{"formula": "SnHfSi2O8", "sg": "Cmmm", "xc": "PBEsol", "transverse elastic wave velocity in the polycrystal [km s⁻¹]": 4.443, "Debye temperature Θ_D from the average sound velocity [K]": 682.6}
{"formula": "ScRhPtAu", "sg": "Pmmm", "xc": "HISS", "transverse elastic wave velocity in the polycrystal [km s⁻¹]": 2.469, "Debye temperature Θ_D from the average sound velocity [K]": 327.0}
{"formula": "CrB-type NiB", "xc": "PBEsol", "transverse elastic wave velocity in the polycrystal [km s⁻¹]": 3.992, "Debye temperature Θ_D from the average sound velocity [K]": 669.6}
{"formula": "K2Au2SeS3", "sg": "Amm2", "xc": "SevenNet-0 (machine-learned potential)", "transverse elastic wave velocity in the polycrystal [km s⁻¹]": 1.156, "Debye temperature Θ_D from the average sound velocity [K]": 129.0}